DFT results

(111)-oriented BaTiO3/BaZrO3 perovskite superlattice, 2 and 2 cation planes in turn, stress-free, space group Cm
functional: r2SCAN+rVV10
remark: not checked against measurements
largest deviation of O from its ideal lattice site: 0.10 angstrom